DFT results

| Crystal | Case | Functional | Remark | Change in electron barrier height at the top interface relative to the stoichiometric interface [eV] |
|---|---|---|---|---|
| short-circuited Pt(111)/Hf0.5Zr0.5O2(111)/Pt(111) capacitor with the film in the ferroelectric Pca2_1 phase | 6 cation planes thick, ordered alloy, fcc Pt strained to fit the film, abrupt single-domain model, polarization counted from cubic fluorite, with Si in place of all the outermost cations at its top interface, polarized away from the top interface | r2SCAN+rVV10 | not checked against measurements; an electrode reconstructed; rough, as the potential in the film isn't linear; the film became distorted at an interface; an electrode reconstructed in the reference capacitor | 1.14 |